## Hf<sub>2</sub>Ti<sub>2</sub>NbN<sub>5</sub> (space group No. 8), +2% [001] uniaxial strain
PBEsol results
density of states within about 0.2 eV of the Fermi level: 0.320 states/eV per atom
energy relative to the unstrained cell: 6.186 meV/atom
uniaxial stress, positive in tension: 9.290 GPa